Simulation summary

Formula & System & Theory & Remark & Result \\
\hline
an isolated pair of neutral Pd and Cs atoms & lowest electronic state found, head-on collision, by centre-of-mass energy & scalar-relativistic r²SCAN & not checked against measurements & distance of closest approach (at 1000 eV) 0.725 Å; distance of closest approach (at 3000 eV) 0.524 Å \\
an isolated pair of neutral Re and Bi atoms & lowest electronic state found, head-on collision, by centre-of-mass energy & scalar-relativistic LDA & not checked against measurements & distance of closest approach (at 300 eV) 1.042 Å; distance of closest approach (at 1000 eV) 0.791 Å; distance of closest approach (at 3000 eV) 0.596 Å \\
neutral Ni atom interacting with a neutral Tc atom in vacuum & energies in the center-of-mass system, collision at zero impact parameter, lowest state found & scalar-relativistic r²SCAN & not checked against measurements; r2SCAN's free Tc atom has a configuration that isn't the lowest in CCSD(T) & distance of closest approach (at 1 eV) 1.663 Å; distance of closest approach (at 3 eV) 1.591 Å; distance of closest approach (at 10 eV) 1.440 Å; distance of closest approach (at 30 eV) 1.248 Å; distance of closest approach (at 100 eV) 1.016 Å; distance of closest approach (at 300 eV) 0.805 Å \\
neutral Ar atom interacting with a neutral Cs atom in vacuum & energies in the center-of-mass system, collision at zero impact parameter, lowest state found & scalar-relativistic LDA & not checked against measurements & distance of closest approach (at 1000 eV) 0.599 Å; distance of closest approach (at 3000 eV) 0.407 Å \\